First-principles data

HSE03 run on MoPtPdNi in P4mm, neutral Mo vacancy, 32-atom cell finished: density of states within about 0.4 eV of the Fermi energy = 0.645 states/eV per atom
r2SCAN run on Cd6HgSeTe6 in R3m, Br-on-Te substitution (site 4 of 6), substituted fraction x = 1/18 finished: substitution energy E_sub = 0.12 eV
PBEsol run on CrCl3 (chromic chloride), isolated sheet finished: electron affinity (EA) = 4.72 eV
r2SCAN+D3(BJ)-ATM+SOC run on In2SeS in Pmn21, sheet, 3 layers finished: electron affinity (EA) = 4.53 eV